With r²SCAN shifted to the HSE06 gap, we obtain for Cs3Y(PO4)2 (space group P21, no. 4) an optical absorption edge at 1 μm⁻¹ (direct transitions only) of 7.04 eV, a calculated onset energy in excess of the band gap Eg of 0.78 eV, an optical absorption edge at 10 μm⁻¹ (direct transitions only) of 7.47 eV, an α_direct at λ = 589 nm of 0.00 per μm and a limiting efficiency of a 0.5-micrometre-thick solar cell based on the direct absorption spectrum of 0.0 %.
With r²SCAN shifted to the HSE06 gap, we obtain for K2B2Se3O10 (space group Pnma, no. 62) an optical absorption edge at 1 μm⁻¹ (direct transitions only) of 5.68 eV, a calculated onset energy in excess of the band gap Eg of 0.03 eV, an optical absorption edge at 10 μm⁻¹ (direct transitions only) of 6.11 eV, an α_direct at λ = 589 nm of 0.00 per μm and a limiting efficiency of a 0.5-micrometre-thick solar cell based on the direct absorption spectrum of 0.0 %.
Calculations on SrCa2TeO6 (space group P21/c, no. 14) with r²SCAN shifted to the HSE06 gap yield an optical absorption edge at 1 μm⁻¹ (direct transitions only) of 5.78 eV, a calculated onset energy in excess of the band gap Eg of 0.65 eV, an optical absorption edge at 10 μm⁻¹ (direct transitions only) of 6.09 eV, an α_direct at λ = 589 nm of 0.00 per μm and a limiting efficiency of a 0.5-micrometre-thick solar cell based on the direct absorption spectrum of 0.0 %.
With r²SCAN+rVV10 shifted to the HSE06 gap, we obtain for C4H4N2S2 (space group P21/c) an optical absorption edge at 1 μm⁻¹ (direct transitions only) of 3.37 eV, a calculated onset energy in excess of the band gap Eg of 0.09 eV, an optical absorption edge at 10 μm⁻¹ (direct transitions only) of 3.62 eV, an α_direct at λ = 589 nm of 0.00 per μm and a limiting efficiency of a 0.5-micrometre-thick solar cell based on the direct absorption spectrum of 1.8 %.
Calculations on C8H14S4 (space group P-1, no. 2) with r²SCAN+rVV10 shifted to the HSE06 gap yield an optical absorption edge at 1 μm⁻¹ (direct transitions only) of 5.01 eV, a calculated onset energy in excess of the band gap Eg of 0.24 eV, an optical absorption edge at 10 μm⁻¹ (direct transitions only) of 5.61 eV, an α_direct at λ = 589 nm of 0.00 per μm and a limiting efficiency of a 0.5-micrometre-thick solar cell based on the direct absorption spectrum of 0.0 %.
With r²SCAN shifted to the HSE06 gap + SOC, we obtain for AcI3 (space group P63/m) an optical absorption edge at 1 μm⁻¹ (direct transitions only) of 3.97 eV, a calculated onset energy in excess of the band gap Eg of 0.61 eV, an optical absorption edge at 10 μm⁻¹ (direct transitions only) of 4.47 eV, an α_direct at λ = 589 nm of 0.00 per μm and a limiting efficiency of a 0.5-micrometre-thick solar cell based on the direct absorption spectrum of 0.2 %.
With r²SCAN shifted to the HSE06 gap, we obtain for AlSbO4 (aluminium antimonate) (space group I41md, no. 109) an optical absorption edge at 1 μm⁻¹ (direct transitions only) of 4.21 eV, a calculated onset energy in excess of the band gap Eg of 0.75 eV, an optical absorption edge at 10 μm⁻¹ (direct transitions only) of 5.74 eV, an α_direct at λ = 589 nm of 0.00 per μm and a limiting efficiency of a 0.5-micrometre-thick solar cell based on the direct absorption spectrum of 0.0 %.
With r²SCAN+rVV10 shifted to the HSE06 gap, we obtain for C16H13FN2O6 (space group P21) an optical absorption edge at 1 μm⁻¹ (direct transitions only) of 4.54 eV, a calculated onset energy in excess of the band gap Eg of 0.00 eV, an optical absorption edge at 10 μm⁻¹ (direct transitions only) of 4.54 eV, an α_direct at λ = 589 nm of 0.00 per μm and a limiting efficiency of a 0.5-micrometre-thick solar cell based on the direct absorption spectrum of 0.0 %.
Calculations on CsUOBr4 (space group C2/m) with r²SCAN+rVV10 shifted to the HSE06 gap yield an optical absorption edge at 1 μm⁻¹ (direct transitions only) of 3.87 eV, a calculated onset energy in excess of the band gap Eg of 0.75 eV, an optical absorption edge at 10 μm⁻¹ (direct transitions only) of 4.31 eV, an α_direct at λ = 589 nm of 0.00 per μm and a limiting efficiency of a 0.5-micrometre-thick solar cell based on the direct absorption spectrum of 0.3 %.
With r²SCAN+rVV10 shifted to the HSE06 gap, we obtain for GaSeF (space group Pnnm, no. 58) an optical absorption edge at 1 μm⁻¹ (direct transitions only) of 3.84 eV, a calculated onset energy in excess of the band gap Eg of 0.11 eV, an optical absorption edge at 10 μm⁻¹ (direct transitions only) of 4.44 eV, an α_direct at λ = 589 nm of 0.00 per μm and a limiting efficiency of a 0.5-micrometre-thick solar cell based on the direct absorption spectrum of 0.3 %.
Calculations on TlH3Cl6 (space group R3m, no. 160) with r²SCAN+rVV10 shifted to the HSE06 gap yield an optical absorption edge at 1 μm⁻¹ (direct transitions only) of 3.36 eV, a calculated onset energy in excess of the band gap Eg of 0.33 eV, an optical absorption edge at 10 μm⁻¹ (direct transitions only) of 3.86 eV, an α_direct at λ = 589 nm of 0.00 per μm and a limiting efficiency of a 0.5-micrometre-thick solar cell based on the direct absorption spectrum of 1.8 %.
Calculations on KAsSeO6 (space group P312, no. 149) with r²SCAN shifted to the HSE06 gap yield an optical absorption edge at 1 μm⁻¹ (direct transitions only) of 5.19 eV, a calculated onset energy in excess of the band gap Eg of 0.35 eV, an optical absorption edge at 10 μm⁻¹ (direct transitions only) of 5.59 eV, an α_direct at λ = 589 nm of 0.00 per μm and a limiting efficiency of a 0.5-micrometre-thick solar cell based on the direct absorption spectrum of 0.0 %.
Calculations on ordered K0.25Na0.5Li0.25Br (space group Cmcm, no. 63) with r²SCAN+rVV10 shifted to the HSE06 gap yield an optical absorption edge at 1 μm⁻¹ (direct transitions only) of 5.59 eV, a calculated onset energy in excess of the band gap Eg of 0.09 eV, an optical absorption edge at 10 μm⁻¹ (direct transitions only) of 6.39 eV, an α_direct at λ = 589 nm of 0.00 per μm and a limiting efficiency of a 0.5-micrometre-thick solar cell based on the direct absorption spectrum of 0.0 %.
Calculations on KCuCl2F (space group I4/mcm, no. 140) with r²SCAN shifted to the HSE06 gap yield an optical absorption edge at 1 μm⁻¹ (direct transitions only) of 3.46 eV, a calculated onset energy in excess of the band gap Eg of 0.22 eV, an optical absorption edge at 10 μm⁻¹ (direct transitions only) of 3.63 eV, an α_direct at λ = 589 nm of 0.00 per μm and a limiting efficiency of a 0.5-micrometre-thick solar cell based on the direct absorption spectrum of 1.5 %.
With r²SCAN+U shifted to the HSE06 gap, we obtain for BaYCuFeO5 (space group P4mm, no. 99) an optical absorption edge at 1 μm⁻¹ (direct transitions only) of 3.32 eV, a calculated onset energy in excess of the band gap Eg of 0.60 eV, an optical absorption edge at 10 μm⁻¹ (direct transitions only) of 3.35 eV, an α_direct at λ = 589 nm of 0.00 per μm and a limiting efficiency of a 0.5-micrometre-thick solar cell based on the direct absorption spectrum of 1.7 %.
With r²SCAN+rVV10 shifted to the HSE06 gap, we obtain for wurtzite cuprous iodide (space group P63mc, no. 186) an optical absorption edge at 1 μm⁻¹ (direct transitions only) of 2.81 eV, a calculated onset energy in excess of the band gap Eg of 0.05 eV, an optical absorption edge at 10 μm⁻¹ (direct transitions only) of 4.27 eV, an α_direct at λ = 589 nm of 0.00 per μm and a limiting efficiency of a 0.5-micrometre-thick solar cell based on the direct absorption spectrum of 6.8 %.